{"compound": "amorphous InGaZnO4", "system": "Ga atom (bonded to 4 O; 3.14 Å from the defect) at an O vacancy (charge 0; the missing O was bonded to 2 Ga and 1 Zn; nearest metals Ga at 1.3 Å, Zn at 1.9 Å, Ga at 2.5 Å, Ga at 3.1 Å and Zn at 3.4 Å)", "method": "DFT-r2SCAN", "remark": "not checked against measurements; a learned potential made the glass; with the core hole its sign may differ", "Ga 1s XPS binding energy shift (initial-state approximation) referenced to the mean of all Ga sites in the defect-free film [eV]": 0.09, "initial-state Ga 1s core-level shift (CLS) from the same atom's binding energy in the pristine structure [eV]": 0.11}